Simulation summary

1. Ba4GaHg [P4/mmm]: r²SCAN with the coupling to phonons electronic specific heat coefficient γ calculated with r2SCAN 13.29 mJ/(mol K²)
2. BaH7Ir2 [Cmmm]: r²SCAN with the coupling to phonons electronic specific heat coefficient γ calculated with r2SCAN 2.53 mJ/(mol K²)
3. LiSn3 [Pm-3m]: r²SCAN with the coupling to phonons electronic specific heat coefficient γ calculated with r2SCAN 10.78 mJ/(mol K²)
4. BaBi8La7 [Fm-3m]: r²SCAN with the coupling to phonons electronic specific heat coefficient γ calculated with r2SCAN 13.33 mJ/(mol K²)
5. ZrTiAs [I4/mmm]: r²SCAN with the coupling to phonons electronic specific heat coefficient γ calculated with r2SCAN 3.72 mJ/(mol K²)
6. CdCu2Zr [Fm-3m]: r²SCAN with the coupling to phonons electronic specific heat coefficient γ calculated with r2SCAN 3.91 mJ/(mol K²)
7. Al2TiZn [P4/mmm]: r²SCAN with the coupling to phonons electronic specific heat coefficient γ calculated with r2SCAN 3.23 mJ/(mol K²)
8. Pd2AgAu [I4/mmm]: r²SCAN with the coupling to phonons electronic specific heat coefficient γ calculated with r2SCAN 4.65 mJ/(mol K²)
9. Si3Te2Th4 [P-3m1]: r²SCAN with the coupling to phonons electronic specific heat coefficient γ calculated with r2SCAN 11.89 mJ/(mol K²)
10. BRu2Zn [Amm2]: r²SCAN with the coupling to phonons electronic specific heat coefficient γ calculated with r2SCAN 5.07 mJ/(mol K²)
11. B4NaRh4Sr [F222]: r²SCAN with the coupling to phonons electronic specific heat coefficient γ calculated with r2SCAN 5.87 mJ/(mol K²)
12. HN4Ti5 [R-3m]: r²SCAN with the coupling to phonons electronic specific heat coefficient γ calculated with r2SCAN 25.33 mJ/(mol K²)